DFT results

1. short-circuited LaNiO3/KNbO3/LaNiO3 (001) capacitor with a tetragonal P4mm film and LaO-terminated electrodes, 17 cation planes thick, ending in NbO2, cubic perovskite LaNiO3 strained to fit the film, started as one domain, polarity named as it started: PBEsol with a finer k-mesh on r2SCAN+rVV10 geometries (remark: the same calculation in HSE06 missed its lab check; the film split into two opposed domains, so its polarization and field are only means; sensitive to the k-mesh; carriers spilled into the film in r2SCAN+rVV10, so barriers and fields reflect a pinned band edge, not the interface; rough, as the potential in the film isn't linear) electron injection barrier at the electrode from which the polarization points away -0.24 eV, n-type Schottky barrier with polarisation pointing towards the interface -0.37 eV, p-type Schottky barrier with polarisation pointing away from the interface 1.78 eV, p-type SBH (polarization into the interface) 1.90 eV
2. Mo(110) slab with a p(2×1) array of O adatoms in threefold-coordinated hollows (½ monolayer), N atom (bonded to 2 C and Zr, and to Mo of the surface; one of 3 alike) of intact adsorbed ZrCp(NMe2)3, adsorption density 0.89 nm⁻²: RPBE ΔSCF on r2SCAN+rVV10 geometries (remark: not checked against measurements; at best metastable, as a reacted form is lower) core-level N 1s binding-energy shift (relative to N bonded to 2 C and Zr in gaseous ZrCp(NMe2)3, a mean over 3 such atoms, after adding the adsorbate-free surface's work function) 0.10 eV